[SevenNet-l3i5 (machine-learned potential)] intermetallic ScIrCoSn [#216]: frequency of the lowest Γ-point optical mode (negative values denote imaginary frequencies) = 63.13 cm^-1
[DFT-PBEsol] Sr2P2O7 [C2/m]: frequency of the lowest Γ-point optical mode (negative values denote imaginary frequencies) = 52.59 cm^-1
[DFT-PBEsol] SrCo2GeP [#107]: frequency of the lowest Γ-point optical mode (negative values denote imaginary frequencies) = 129.0 cm^-1
[DFT-PBEsol] intermetallic MgTi2Ir2 [#127]: frequency of the lowest Γ-point optical mode (negative values denote imaginary frequencies) = 57.72 cm^-1